## C6H4N2Se (No. 14), at 6 GPa
r²SCAN+D3(BJ) results
remark: doubtful: the result may have an error that comes from the set-up or the analysis
average electron effective mass: 2.83 mₑ

## Sn2Cr3Se8 (C2/m)
M06-SX results
computed VBM–CBM gap: 0.0 eV

## RhPtCu2Al2 (Fmm2)
HSEsol+SOC results
volume: 14 Å³ per atom

## VPO5 (P4/nmm)
HSE06+D3 results
computed min. direct gap: 3.390 eV
median of the optical transition energies: 8.672 eV